ordered BiSeI0.75Br0.25 [Pm, monoclinic] was studied in MS2, where its volume per atom equals 33.2 A^3/atom.

Within r2SCAN+D4, Sb3GaSe2S2Te2 [Cm, monoclinic] is found to have a volume per atom of 27.6 A^3/atom.